DFT results

Crystal & Symmetry & Theory & CB to CB+1 separation ΔE at the CBM k-point [eV] & Smallest separation ΔE_min to the next band for near-edge hole states [eV] & Hole effective mass in the lightest direction [mₑ] & Hole effective mass in the heaviest direction [mₑ] & Absolute VBM offset between spin channels [eV] & Energy separation to the next band at the valence band maximum [eV] \\
\hline
ordered In₀.₅Al₀.₅N & Pmc2₁, no. 26 & r²SCAN & 2.59 & 0.15 & 0.44 & 5.03 & 0.00 & 0.22 \\
alpha-NaFeO2-type SrHfN₂ & - & r²SCAN & 4.79 & 0.00 & 0.42 & 1.10 & 0.00 & 0.00 \\
BaB2Se6 & Cmce & r²SCAN & 0.33 & 0.32 & 0.51 & 1.38 & 0.00 & 0.44 \\
ZnAl2Se2S2 & C2 & r²SCAN & 0.27 & 0.32 & 0.44 & 8.64 & 0.00 & 0.79 \\